Computed values

| Formula | Symmetry | Case | Theory | Remark | Result |
|---|---|---|---|---|---|
| Sc4AgCu2Ga | R-3m, #166 | - | HSE12s | - | density of states within about 0.4 eV of the Fermi level 0.573 states/eV per atom |
| B2 TiRu | - | Sn_{Ti}, 1 in 16 | GAM | doubtful: it includes the strain energy of another functional's geometry | substitution energy 0.20 eV |
| Y3TiGa12 | P4/mmm, #123 | neutral V_{Ga} (site 3 of 5), 32-atom cell | r2SCAN+D3(BJ) | - | density of states within about 0.4 eV of the Fermi level 0.380 states/eV per atom |
| Ca3Pd2 | P4/mbm, #127 | - | vdW-DF-C09 | - | density of states within about 0.2 eV of the Fermi level 0.393 states/eV per atom |
| SrV3O7 | Pmmn, #59 | Mn_{V} (10-fold site), 1 in 12 | PBEsol | - | net spin moment of the cell 14 μB; largest spin moment on one atom 2.334 μB |
| In4Sn5 | C2/m, #12 | (010)-oriented surface, 9.6 Å film | HSEsol | doubtful: it includes the strain energy of another functional's geometry | surface energy 0.50 J/m² |
| ReMoVSe5Te | Cm, #8 | - | r2SCAN+D3(BJ) | - | hole mass (harmonic mean over directions) 1.710 m_e; energy of mixing from Mo2VSe5Te and Re2VSe5Te in the Cm structure -37.24 meV/atom |
| CoAu2AgIn | P3m1, #156 | (11-20)-oriented surface, 4.3 Å film | r2SCAN | doubtful: the cells may differ in a second way, such as a distortion that only some of them made, so their differences needn't come from the stated change | work function 4.25 eV |
| Sr2SeBr2 | - | 2D slab | HSE03 | doubtful: the step to a band edge, which was taken from another method's bands, may not hold here | electron affinity 3.16 eV |
| Ca9In4 | I4/m, #87 | - | PET-OMat-S (machine-learned potential) | - | elastic constant C44 16.31 GPa; Poisson's ratio (Hill average) 0.333; longitudinal speed of sound in a polycrystal 3.518 km/s; transverse speed of sound in a polycrystal 1.761 km/s; elastic Debye temperature 182.7 K |
| MgBe2S3 | Cc, #9 | (010)-oriented surface, 10.9 Å film | LAK | - | ionization potential 6.53 eV |
| BaPdAg2 | R-3m, #166 | (10-10)-oriented surface, 8.0 Å film | PBEsol | doubtful: the cells may differ in a second way, such as a distortion that only some of them made, so their differences needn't come from the stated change | work function 3.67 eV |
| WCoGe | P-62m, #189 | (10-10)-oriented surface, 15.6 Å film | r2SCAN | - | work function 4.41 eV |
| RhCo | I4_1/amd, #141 | (110)-oriented surface, 10.2 Å film | HSE12s | - | computed band gap 0.00 eV |
| Cd2Hg2SiGeSe8 | C2, #5 | - | LAK | doubtful: it includes the strain energy of another functional's geometry | energy of formation -0.41 eV per atom |
| Mg4Au3Ga | P4/mmm, #123 | (110)-oriented surface, 11.6 Å film | LDA | doubtful: it includes the strain energy of another functional's geometry | surface energy 1.11 J/m² |
| Sc2CoAl4Ge2 | I4/mmm | - | r2SCAN | - | density of states within about 0.2 eV of the Fermi level 0.238 states/eV per atom |
| V2NiCu | P4/mmm, #123 | (110)-oriented surface, 8.8 Å film | HSE06 | - | density of states within about 0.2 eV of the Fermi level 0.545 states/eV per atom |
| Sc2ZrGa9 | P4/mmm, #123 | neutral O_{i}, 24-atom cell | r2SCAN | - | density of states within about 0.4 eV of the Fermi level 0.353 states/eV per atom |
| Zr5Si3N | P6_3/mcm, #193 | - | r2SCAN+SOC | - | density of states within about 0.4 eV of the Fermi level 0.411 states/eV per atom |
| AlB2P2Sb | P3m1, #156 | - | r2SCAN | - | shear modulus (Hill average) 80.34 GPa; Young's modulus (Hill average) 193.1 GPa; Poisson's ratio (Hill average) 0.202; longitudinal speed of sound in a polycrystal 7.500 km/s; transverse speed of sound in a polycrystal 4.584 km/s; elastic Debye temperature 588.2 K |
| Pt5S3Se5Te2 | P3m1 | O substituting for S (site 3 of 3), 1 in 9 | rVV10 | - | substitution energy 0.56 eV |
| ZrNb2MoN4 | P3m1, #156 | - | r2SCAN | - | lattice constant a 2.991 Å; lattice constant c 11.15 Å |
| Au8Ag | I4/mmm | - | HSE06 | - | density of states within about 0.2 eV of the Fermi level 0.242 states/eV per atom |
| HfZr5In6 | Immm | (001) surface, 19.8 Å film | HSE06 | - | work function 3.91 eV |
| CuPt-ordered InP0.5As0.5 | R3m, #160 | (11-20)-oriented surface, 8.5 Å film | PET-MAD-S 1.6 (machine-learned potential) | - | surface energy 0.63 J/m² |
| powellite (calcium molybdenum oxide) | - | K_{Mo}, 1 in 8 | PBEsol | - | net spin moment of the cell 3 μB; largest spin moment on one atom 0.356 μB |
| HfAuAl | P6_3/mmc, #194 | - | r2SCAN | - | lattice constant a 4.419 Å; lattice constant c 6.329 Å; density 12.49 g/cm³; mean distance to the nearest neighbour 2.701 Å; shortest distance between two atoms 2.551 Å |
| Ta2Mo9 | P-1, #2 | (001)-oriented surface, 13.6 Å film | HISS+SOC | - | density of states within about 0.2 eV of the Fermi level 0.512 states/eV per atom |
| Y2ScInN4 | Pmm2, #25 | P_{N} (next to 3 In, 2 Sc and 1 Y), 1 in 16 | r2SCAN | - | substitution energy 1.74 eV |
| Hf4Zr4MoW3Ir4 | P-43m, #215 | - | HSE06 | - | density of states within about 0.4 eV of the Fermi level 0.694 states/eV per atom; energy of mixing from HfZrMoIr and HfZrWIr in the F-43m structure -0.638 meV/atom |
| CoPt2Cu4 | Immm, #71 | - | MACE-MPA-0 (machine-learned potential) | without LO-TO splitting | top optical phonon 216 cm⁻¹ |